DFT results

aluminum tantalate (C2/m, no. 12), Ni at an interstitial site (Niᵢ) by the study of a defect (r²SCAN, against HSE06's band edges) => ΔHf of the defect at EF = E_VBM + Eg/2 in its most favorable growth limit 1.43 eV, energy to form the interstitial from its elemental reservoir at a mid-gap Fermi level 1.43 eV